{"compound": "amorphous HfO2 with 6.7 OH per 100 Å² of surface", "system": "reaction O-H* + GaCl3 → O-GaCl2* + HCl, 1.19 nm² cell, gas at 10 Pa", "method": "transition-state theory on rev-vdW-DF2//r2SCAN+rVV10", "remark": "this method missed its lab check on sticking probabilities; a lower path may exist; an upper limit; one patch of a glass that a learned potential made; the products lie above the transition state; the saddle covers only an earlier part of the step; with estimated vibrations", "log10 of the probability of reaction per gas-surface collision at 250 °C": 0.0}
{"compound": "bare TiN(100) slab", "system": "tricarbonyl(trimethylenemethane)ruthenium adsorbed on a full inhibitor layer of (dimethylamino)dimethyl(octyl)silane (bound by SiMe2(nOct)(NMe2) → SiC12H28N* + ½ H2; 1.1 per nm²), 1.78 nm² cell", "method": "r2SCAN+rVV10", "remark": "not checked against measurements", "adsorption energy of the intact molecule, negative when bound [eV]": -0.58}